Computed values

Task: estimate the r²SCAN result for a film, in (11-20) orientation, of Al2As2InN (about 8 Å thick (on the ordered crystal's own axes), with Sb for the outermost As).
Answer: calculated band gap 1.3 eV

Task: estimate the HISS result for the (110) surface of Y5NiAu4 in P4/mmm (7.5 Å film).
Answer: calculated band gap 0.0 eV